DFT results

Crystal; Symmetry; Functional; Atomic volume [A^3/atom]
K2Ti2Sb2O; I4/mmm; r2SCAN; 24.1
Ca2In3; P4/mbm; r2SCAN; 28.9
LaCu2Si2; I4/mmm; r2SCAN; 17.0
KIF4; No. 221; PBE; 27.1